DFT results

crystal	space group	case	method	result	experiment
Zn2InGaO5	P63/mmc	-	r2SCAN	ρ 6.22 g cm⁻³; energy above the convex hull of competing phases 16 meV/atom; cohesion energy 4.31 eV/atom	-
BiInO₄	P2₁/c	-	r2SCAN	ρ 8.00 g cm⁻³; cohesion energy 3.98 eV/atom	-
ThPdSi	P6₃mc	-	PBEsol	ρ 9.85 g cm⁻³; energy above the convex hull of competing phases -20 meV/atom; total density of states (TDOS) at E_F 0.43 per eV per atom	-
ZrOTe	P4/nmm	-	r2SCAN+D4	ρ 6.44 g cm⁻³; energy above the convex hull of competing phases 30 meV/atom	-
LuB₄	P4/mbm	spin-paired calculation	r2SCAN+rVV10	ρ 7.47 g cm⁻³; cohesion energy 6.57 eV/atom; total density of states (TDOS) at E_F 0.086 per eV per atom	LuB4 (tetragonal, P4/mbm): density 7.37 g/cm³ (theoretical density from lattice)
Zr₂AsTe₂	R-3m	-	r2SCAN+D4	ρ 6.42 g cm⁻³; energy above the convex hull of competing phases -16 meV/atom; total density of states (TDOS) at E_F 0.34 per eV per atom	-
CuCd₂InS₄	I-4	-	r2SCAN	ρ 4.75 g cm⁻³; energy above the convex hull of competing phases 6 meV/atom; cohesion energy 3.25 eV/atom	-
LaIr₂Si₂	I4/mmm	-	r2SCAN	ρ 10.90 g cm⁻³; energy above the convex hull of competing phases -87 meV/atom; cohesion energy 6.63 eV/atom; total density of states (TDOS) at E_F 0.31 per eV per atom	-
Ho₂SeI₂	R-3m	-	r2SCAN+D4	ρ 7.10 g cm⁻³; energy above the convex hull of competing phases -52 meV/atom; total density of states (TDOS) at E_F 0.31 per eV per atom	-
Ag₂SnCl₆	R-3	-	r2SCAN+rVV10	ρ 4.22 g cm⁻³; energy above the convex hull of competing phases -38 meV/atom; cohesion energy 2.96 eV/atom	-
In₅Bi	R32	-	r2SCAN	ρ 7.80 g cm⁻³; cohesion energy 2.34 eV/atom; total density of states (TDOS) at E_F 0.47 per eV per atom	-
NaGdTiO4	Pbcm	-	r2SCAN+U+rVV10	ρ 5.53 g cm⁻³; energy above the convex hull of competing phases 12 meV/atom	-
Y₁₅Ag₁₆RhSe₃₂	P1	-	HSE06	ρ 5.98 g cm⁻³; energy above the convex hull of competing phases 25 meV/atom	-
Mn₄Ta₂O₉	P-3c1	-	r2SCAN+U	ρ 6.84 g cm⁻³; energy above the convex hull of competing phases -21 meV/atom	density 6.81 g/cm³ (hexagonal, Mn4Nb2O9 type, X-ray density)
Mn₇ZnN₂	P4/mmm	-	optB86b-vdW	ρ 7.51 g cm⁻³; energy above the convex hull of competing phases 21 meV/atom; total density of states (TDOS) at E_F 0.83 per eV per atom	-
AgCuCdSiS₄	Pc	-	r2SCAN	ρ 4.44 g cm⁻³; energy above the convex hull of competing phases 4 meV/atom; cohesion energy 3.64 eV/atom	-
RhAsSe	P2₁3	-	r2SCAN+rVV10	ρ 8.10 g cm⁻³; energy above the convex hull of competing phases 10 meV/atom; cohesion energy 4.54 eV/atom	RhAsSe (pyrite type, Pa-3): density 8.16 g/cm³ (298 K, X-ray density)
alpha-Ta₃P	-	-	r2SCAN	ρ 14.68 g cm⁻³; energy above the convex hull of competing phases -54 meV/atom; cohesion energy 7.48 eV/atom; total density of states (TDOS) at E_F 0.50 per eV per atom	density 14.746 g/cm³ (X-ray)
Sc₄AlN₃	P6₃/mmc	-	r2SCAN	ρ 3.76 g cm⁻³; energy above the convex hull of competing phases 38 meV/atom; cohesion energy 5.99 eV/atom; total density of states (TDOS) at E_F 0.25 per eV per atom	-
ilmenite-type LiNbO₃	R-3	-	r2SCAN	ρ 4.41 g cm⁻³; energy above the convex hull of competing phases 31 meV/atom; cohesion energy 6.07 eV/atom	LiNbO3 (trigonal, R3c): density 4.64 g/cm³ (X-ray density)
FeGa2Al6	P-62m	-	r2SCAN	ρ 4.27 g cm⁻³; energy above the convex hull of competing phases 57 meV/atom; cohesion energy 3.59 eV/atom; total density of states (TDOS) at E_F 0.23 per eV per atom	-
PtGe₂	Cmce	-	r2SCAN	ρ 10.79 g cm⁻³; energy above the convex hull of competing phases 104 meV/atom; cohesion energy 4.72 eV/atom; total density of states (TDOS) at E_F 0.30 per eV per atom	-
HfTaAs	Pnma	-	r2SCAN	ρ 13.51 g cm⁻³; energy above the convex hull of competing phases -24 meV/atom; cohesion energy 6.52 eV/atom; total density of states (TDOS) at E_F 0.46 per eV per atom	-
Cu3PSe2S2	Cmm2	no spin	r2SCAN	ρ 4.08 g cm⁻³; cohesion energy 3.35 eV/atom	-
Na7Sr8Mn8TlH48	Imm2	-	r2SCAN	ρ 3.17 g cm⁻³; energy above the convex hull of competing phases 11 meV/atom; cohesion energy 2.58 eV/atom	-
RbSbSe₂	P-1	-	r2SCAN+rVV10	ρ 4.67 g cm⁻³; energy above the convex hull of competing phases -22 meV/atom; cohesion energy 3.08 eV/atom	-
MgV₂O₅	Pmmn	-	r2SCAN+U	ρ 3.70 g cm⁻³; energy above the convex hull of competing phases 82 meV/atom	-
Co4RuAl	C2/m	-	r2SCAN	ρ 8.86 g cm⁻³; cohesion energy 4.70 eV/atom	-
Ca₂RhZn₃	R-3m	-	r2SCAN+rVV10	ρ 5.73 g cm⁻³; energy above the convex hull of competing phases 24 meV/atom; cohesion energy 2.95 eV/atom; total density of states (TDOS) at E_F 0.56 per eV per atom	-
TmCuPb	P6₃mc	-	PBEsol	ρ 11.57 g cm⁻³; total density of states (TDOS) at E_F 0.14 per eV per atom	-
MgIr₄B₄	P4₂/n	-	r2SCAN	ρ 12.44 g cm⁻³; energy above the convex hull of competing phases 56 meV/atom; cohesion energy 6.42 eV/atom; total density of states (TDOS) at E_F 0.44 per eV per atom	-
W2OsB2	Pnnm	-	r2SCAN	ρ 17.25 g cm⁻³; energy above the convex hull of competing phases 35 meV/atom; cohesion energy 7.56 eV/atom; total density of states (TDOS) at E_F 0.48 per eV per atom	-